First-principles data

| Crystal | Space group | System | Theory | Remark | Result |
|---|---|---|---|---|---|
| triclinic NaInP2Se3S3 | P1 | - | PET-OMat-S+D3(BJ) (machine-learned potential) | without LO-TO splitting | highest optical phonon frequency at Γ 547 cm^-1 |
| monoclinic ordered Cs0.5K0.5GeF3 | Pm | - | DFT-LDA | - | cell volume per atom 18 Å^3/atom |
| tetragonal WPt2Cu | P4/mmm | - | DFT (PBEsol) | - | second-order elastic constant C13 205.2 GPa; second-order elastic constant C33 332.9 GPa; second-order elastic constant C44 146.2 GPa; νH 0.299; polycrystalline longitudinal elastic wave velocity vl 4.730 km s⁻¹; speed of sound (shear waves, polycrystal) 2.534 km s⁻¹ |
| Li2HgBr4 | I-42m | at 0.5 GPa | DFT (PBEsol) | without LO-TO splitting | highest optical phonon frequency at Γ 332 cm^-1 |